DFT results

According to r²SCAN, hexagonal V2GaN [#194] has a density ρ of 6.686 g/cm3, a mean nearest-neighbour distance of 2.163 angstrom, an a of 2.892 angstrom, a cell parameter along the c axis of 12.73 angstrom and a mean bond length between the V site and its 3 nearest neighbours of 1.990 angstrom. Experimentally, it has c = 12.93 Å (Cr2AlC type).

According to vdW-DF3-opt2, Nb2S5 [C2/c] has an average electron effective mass of 0.22 m_e.

At the r2SCAN+SOC level, tetragonal TiTa2W3 [#123] shows a DOS within ~0.2 eV of EF of 1.039 states/eV per atom.

According to GFN1-xTB (tight binding), SiGe [Fmmm] (-1.5% biaxial strain in the (001) plane) has a volume per atom of 23.8 Å^3/atom.

At the LAK level, Ag2In2TeSe3 [C2] (remark: doubtful: it includes the strain energy of another functional's geometry) shows a formation energy of -0.55 eV/atom.

According to HSE06, tetragonal W2Ni [#140] has a formation energy of 0.24 eV/atom.

At the HSE06 level, L12 ScRh3 shows a DOS within ~0.2 eV of EF of 0.613 states/eV per atom and a mean carrier speed at the Fermi energy of 5.519 10⁵ m/s.

At the PBEsol level, tetragonal Fe2Co2PtNi [#123] shows a B0 of 225 GPa.

At the PBEsol level, Mg3ZnSe4 [P4/mmm] (remark: without LO-TO splitting) shows a highest Γ-point phonon frequency of 245 cm-1.

According to rVV10, trigonal NbTaSnSe6 [#156] (remark: without LO-TO splitting) has a highest Γ-point phonon frequency of 268 cm-1.

At the PET-MAD-S 1.6 (machine-learned potential) level, hexagonal WTiRu6 [#187] shows a volume per atom of 14.0 Å^3/atom.

At the r²SCAN level, tetragonal NaBeP [#129] shows a static relative permittivity of 11.9.

At the LDA+U level, hexagonal IrO3 [#182] shows a volume per atom of 10.3 Å^3/atom.

At the SCAN level, Hf3TiRh2 [P4mm] (-0.75% biaxial strain in the (001) plane) shows a computed bandgap of 0.00 eV.

According to r²SCAN, monoclinic Sr5MgO6 [#12] ((100) in-plane biaxial strain of +3%, no out-of-plane cell relaxation) has a mean nearest-neighbour distance of 2.472 angstrom, a smallest first-neighbour distance of strontium of 2.535 angstrom and a maximum distance from Sr to its first-shell neighbors of 2.747 angstrom.

At the BEEF-vdW level, Heusler HfPd2Sn [#225] ((001) in-plane biaxial strain of +1.6%, no out-of-plane cell relaxation) shows a DOS within ~0.2 eV of EF of 0.421 states/eV per atom, a mean carrier speed at the Fermi energy of 5.124 10⁵ m/s, an E(ε) − E(0) of 7.558 meV atom⁻¹ and an average of the two in-plane principal stresses (tension taken as positive) of 4.062 GPa.